Simulation summary

With r2SCAN+rVV10, we obtain for KBi₂Cl₈ (Cmmm, no. 65) a formation energy of -1.3 eV/atom. Calculations on Na2Ni(PO4)F (P21/c) with r2SCAN+U yield a formation energy of -2.4 eV/atom. With r²SCAN, we obtain for SrNiRuP₂ (I4̄m2, no. 119) a formation energy of -0.9 eV/atom. With r²SCAN, we obtain for TaNbRu₂ (P4/mmm, no. 123) a formation energy of -0.3 eV/atom. With r²SCAN, we obtain for NaSc₃(H₂PO₃)₆(HPO₃)₂ (P1̄, no. 2) a formation energy of -2.0 eV/atom. Calculations on CoPt₃ (P6̄m2, no. 187) with r²SCAN yield a formation energy of -0.1 eV/atom. With r²SCAN, we obtain for Ti₂Fe₂RhPtAl₂ (P4̄m2, no. 115) a formation energy of -0.7 eV/atom. With r²SCAN, we obtain for Ba₂Au₆GaSi (Fm3̄m, no. 225) a formation energy of -0.5 eV/atom. With r²SCAN, we obtain for Ag₆Zn₁₂Al (R3̄, no. 148) a formation energy of 0.0 eV/atom. Calculations on KLiZnSe₂ (I4̄m2, no. 119) with r²SCAN yield a formation energy of -1.2 eV/atom. Calculations on ZnN₆O₁₄ (Fdd2, no. 43) with r2SCAN+rVV10 yield a formation energy of -0.4 eV/atom. Calculations on GaRhO₄ (P2₁/c, no. 14) with r²SCAN yield a formation energy of -1.3 eV/atom.